DFT results

With DFT (r2SCAN), we obtain for trigonal rubidium hexafluorozirconate (Rb2ZrF6) (P-3m1) a mass per unit volume of 4.03 g/cm³, a decomposition energy (negative if stable) of -12 meV atom⁻¹ and a cohesive energy (E_coh) of 5.06 eV per atom.
With DFT (r2SCAN), we obtain for orthorhombic WOsBe intermetallic (Ima2) a mass per unit volume of 17.26 g/cm³, a decomposition energy (negative if stable) of -57 meV atom⁻¹, a cohesive energy (E_coh) of 6.87 eV per atom and a DOS at the Fermi level of 0.58 per eV per atom.
With DFT (r2SCAN), we obtain for trigonal VMnCo3Sn intermetallic (P3m1) a mass per unit volume of 8.65 g/cm³, a decomposition energy (negative if stable) of -10 meV atom⁻¹, a cohesive energy (E_coh) of 4.37 eV per atom and a DOS at the Fermi level of 0.30 per eV per atom.
Calculations on tetragonal Gd2NF3 (P-4m2) with DFT (r2SCAN) yield a mass per unit volume of 7.43 g/cm³, a decomposition energy (negative if stable) of 81 meV atom⁻¹ and a cohesive energy (E_coh) of 6.04 eV per atom.
With DFT (r2SCAN), we obtain for monoclinic LiSbS2 (Cc) a mass per unit volume of 3.65 g/cm³ and a cohesive energy (E_coh) of 3.26 eV per atom.
With r2SCAN+rVV10, we obtain for Sr2PbLaI3 (P4/mmm) a mass per unit volume of 5.19 g/cm³, a decomposition energy (negative if stable) of 88 meV atom⁻¹, a cohesive energy (E_coh) of 3.65 eV per atom and a DOS at the Fermi level of 0.05 per eV per atom.
With optB86b-vdW, we obtain for tetragonal AgAuBr4 (silver gold bromide) (I4/mcm) a mass per unit volume of 6.36 g/cm³ and a decomposition energy (negative if stable) of 69 meV atom⁻¹.
With DFT (r2SCAN), we obtain for orthorhombic SrPdAsP (Amm2) a mass per unit volume of 5.41 g/cm³, a decomposition energy (negative if stable) of 3 meV atom⁻¹, a cohesive energy (E_coh) of 3.96 eV per atom and a DOS at the Fermi level of 0.16 per eV per atom.
With r2SCAN+D4, we obtain for orthorhombic scandium oxide fluoride (ScOF) (Pmmn) a mass per unit volume of 3.82 g/cm³ and a decomposition energy (negative if stable) of 63 meV atom⁻¹.
With r2SCAN+rVV10, we obtain for tetragonal Cu2ZrSeI4 (I4) a mass per unit volume of 5.61 g/cm³, a decomposition energy (negative if stable) of 132 meV atom⁻¹ and a cohesive energy (E_coh) of 3.44 eV per atom.
With DFT (r2SCAN), we obtain for MgMoO4·H2O (P-1) a mass per unit volume of 3.17 g/cm³, a decomposition energy (negative if stable) of -11 meV atom⁻¹ and a cohesive energy (E_coh) of 4.93 eV per atom.
With DFT (r2SCAN), we obtain for Ba3Ge4 (C2/m) a mass per unit volume of 5.41 g/cm³, a cohesive energy (E_coh) of 3.74 eV per atom and a DOS at the Fermi level of 0.304 per eV per atom.
With r2SCAN+rVV10, we obtain for SrAuSb (P63/mmc) a mass per unit volume of 8.12 g/cm³, a decomposition energy (negative if stable) of -133 meV atom⁻¹, a cohesive energy (E_coh) of 3.85 eV per atom and a DOS at the Fermi level of 0.03 per eV per atom.
Calculations on orthorhombic CuAuSn intermetallic (Pnma) with DFT (r2SCAN) yield a mass per unit volume of 11.40 g/cm³, a cohesive energy (E_coh) of 3.60 eV per atom and a DOS at the Fermi level of 0.29 per eV per atom.
With DFT (r2SCAN), we obtain for monoclinic LiHgB3O6 (P21/c) a mass per unit volume of 4.57 g/cm³, a decomposition energy (negative if stable) of 35 meV atom⁻¹ and a cohesive energy (E_coh) of 5.59 eV per atom.
Calculations on orthorhombic magnesium tin nitride (MgSnN2) (Pmc21) with r2SCAN+rVV10 yield a mass per unit volume of 5.15 g/cm³ and a cohesive energy (E_coh) of 4.27 eV per atom.